orthorhombic YNi2F7 (P2_12_12_1) / r2SCAN+U / largest atomic moment: 1.75 μB / magnetisation: 0.00 T / lead of parallel spins over the best other order: -9 meV per magnetic atom
hexagonal HfMn2C2 (P6_3/mmc) / r²SCAN / formation energy: -0.26 eV/atom